First-principles data

Within HSE06, a neutral Nb-on-V antisite in NbV2 in Fd-3m (24-atom cell) is found to have a density of states within about 0.4 eV of the Fermi level of 0.902 states/eV per atom. A Cu-on-Au substitution (CuAu) (site 1 of 2) in Ag₂Au in P-62m (1 in every 9 substituted) was studied in r²SCAN, where its density of states within about 0.4 eV of the Fermi level equals 0.259 states/eV per atom. A B-on-N substitution (BN) (site 2 of 2) in AuTi₄N₃ in P6₃/mmc (doped with 16.7% boron) was studied in MS-PBEl, where its density of states within about 0.4 eV of the Fermi level equals 0.485 states/eV per atom. Within rev-vdW-DF2, the neutral Zn vacancy (VZn) in ZnIrLa in Pnma (simulation box of 24 atoms) is found to have a density of states within about 0.4 eV of the Fermi level of 0.491 states/eV per atom. Within r²SCAN, an Au-on-Zn substitution (AuZn) (site 2 of 3) in In₃Zn₄Sr₂Ge in C222 (1 in every 12 substituted) is found to have a density of states within about 0.4 eV of the Fermi level of 0.353 states/eV per atom. A S-on-N substitution (SN) (site 1 of 3) in Hf₅ScN₅ in P-1 (1 in every 15 substituted) was studied in r²SCAN+SOC, where its density of states within about 0.4 eV of the Fermi level equals 0.319 states/eV per atom. Pt substituting for Co (site 2 of 3) in Ti6Co5Cu in Immm (1 in 10) was studied in r²SCAN, where its density of states within about 0.4 eV of the Fermi level equals 0.716 states/eV per atom, its spin polarisation near the Fermi level equals 43.46 %, its net spin moment of the cell equals 7.231 μB and its largest spin moment on one atom equals 1.501 μB. Within PBEsol, ordered Ta₀.₅Nb₁.₅C in Pmc2₁ is found to have a density of states within about 0.4 eV of the Fermi level of 0.421 states/eV per atom, a shear modulus (Hill average) of 131.9 GPa, a Young's modulus (Hill average) of 336.3 GPa, a highest zone-centre vibration of the computed cell of 682.5 cm⁻¹, an energy of mixing from Nb2C and Ta2C in the Pnma structure of 4.478 meV/atom and a Poisson's ratio (Hill average) of 0.275. Within PBEsol, a La-on-Ca substitution (LaCa) in ordered Sr₀.₇₅Ca₀.₂₅Zn in P4/mmm (1 in every 4 substituted) is found to have a density of states within about 0.4 eV of the Fermi level of 0.677 states/eV per atom. Within PBEsol, RuCoCu2 in P4/mmm is found to have a density of states within about 0.4 eV of the Fermi level of 1.176 states/eV per atom, a spin polarisation near the Fermi level of -34.33 % and a largest spin moment on one atom of 1.729 μB. An O-on-N substitution (ON) (site 5 of 6) in Mo₂Nb₃HfN₆ in P3m1 (doped with 16.7% oxygen) was studied in MS2, where its density of states within about 0.4 eV of the Fermi level equals 0.412 states/eV per atom. The neutral Sc vacancy (VSc) (site 1 of 6) in Sc₃MgN in P1 (simulation box of 30 atoms) was studied in WC, where its density of states within about 0.4 eV of the Fermi level equals 1.007 states/eV per atom. A Cl-on-O substitution (Cl_O) in spinel VMg₂O₄ (doped with 12.5% chlorine) was studied in PBEsol, where its density of states within about 0.4 eV of the Fermi level equals 0.367 states/eV per atom, its spin polarisation near the Fermi level equals 99.93 %, its net spin moment of the cell equals 3 μB and its largest spin moment on one atom equals 1.311 μB. The neutral Zn vacancy (VZn) (site 5 of 5) in GaZn₇La₂ in P-4m2 (simulation box of 30 atoms) was studied in HSE06, where its density of states within about 0.4 eV of the Fermi level equals 0.489 states/eV per atom. Within r²SCAN-L, the neutral Zr vacancy (VZr) (8-fold site) in Zr₅Sb₃ in P6₃/mcm (simulation box of 32 atoms) is found to have a density of states within about 0.4 eV of the Fermi level of 0.825 states/eV per atom. The neutral Cu vacancy (VCu) in ZnCuIr₂ in P4mm (simulation box of 32 atoms) was studied in r²SCAN, where its density of states within about 0.4 eV of the Fermi level equals 0.703 states/eV per atom. A Hf-on-Ta substitution (Hf_Ta) in C15 Laves phase V₂Ta (1 in every 8 substituted) was studied in r²SCAN, where its density of states within about 0.4 eV of the Fermi level equals 1.460 states/eV per atom. Within BEEF-vdW, Ni substituting for Ag in LaAg4Zn in F-43m (1 in 16) is found to have a density of states within about 0.4 eV of the Fermi level of 0.507 states/eV per atom. Within PBEsol, Sr7CaSb2As2 in Immm (close pair) is found to have a density of states within about 0.4 eV of the Fermi level of 0.536 states/eV per atom and an interaction energy of the pair (negative for attraction) of -0.019 eV. Within HSE06, a neutral Ru vacancy (next to 6 Ru, 7 Sc and 1 Ti) in Sc5TiRu6 in Cmmm (36-atom cell) is found to have a density of states within about 0.4 eV of the Fermi level of 0.475 states/eV per atom. A neutral Ta antisite on the Se site (TaSe) (next to 1 Sn and 2 Ta) in SnTa₂HfSe₈ in P2/m (simulation box of 36 atoms) was studied in r²SCAN+D3(BJ), where its density of states within about 0.4 eV of the Fermi level equals 0.273 states/eV per atom. NbTa₃Hf₃C₇ in P1 was studied in HSE06, where its density of states within about 0.4 eV of the Fermi level equals 0.223 states/eV per atom. Within r²SCAN, a neutral Al antisite on the Co site (AlCo) in AlCo₂Mo in Fm-3m (simulation box of 32 atoms) is found to have a density of states within about 0.4 eV of the Fermi level of 0.456 states/eV per atom, a spin polarisation near the Fermi level of 86.25 %, a net spin moment of the cell of 23.94 μB and a largest spin moment on one atom of 1.465 μB. Within r²SCAN, TiCu6Al in Pmm2 is found to have a density of states within about 0.4 eV of the Fermi level of 0.430 states/eV per atom. Within HSE06, the neutral Pt vacancy (VPt) in GaPtCa in P-6m2 (simulation box of 36 atoms) is found to have a density of states within about 0.4 eV of the Fermi level of 0.466 states/eV per atom. Within r²SCAN+SOC, Zn substituting for W (8-fold site) in W2As3 in C2/m (1 in 12) is found to have a density of states within about 0.4 eV of the Fermi level of 0.380 states/eV per atom. Within PBEsol, a P-on-Te substitution (PTe) (site 1 of 2) in Pd₁₃Te₃ in Fd-3m (1 in every 6 substituted) is found to have a density of states within about 0.4 eV of the Fermi level of 0.614 states/eV per atom. The neutral Pt vacancy (VPt) (site 3 of 3) in AlPt₄Sr₂Si₃ in P-4m2 (simulation box of 30 atoms) was studied in PBEsol, where its density of states within about 0.4 eV of the Fermi level equals 0.449 states/eV per atom. Heusler InNi₂Zr was studied in vdW-DF-cx, where its density of states within about 0.4 eV of the Fermi level equals 0.749 states/eV per atom. La substituting for Sr in SrYNi2Ge4 in C2 (1 in 4) was studied in optPBE-vdW, where its density of states within about 0.4 eV of the Fermi level equals 0.432 states/eV per atom. The neutral Zr vacancy (VZr) (site 1 of 3) in Zr₅CN₄ in Immm (simulation box of 30 atoms) was studied in HSE06, where its density of states within about 0.4 eV of the Fermi level equals 0.207 states/eV per atom. A Mn-on-Ti substitution (MnTi) (14-fold site) in Ga₂CoTi₆ in P-62m (doped with 5.56% manganese) was studied in HSE06, where its density of states within about 0.4 eV of the Fermi level equals 0.590 states/eV per atom, its spin polarisation near the Fermi level equals -14.57 %, its net spin moment of the cell equals 2.54 μB and its largest spin moment on one atom equals 4.113 μB.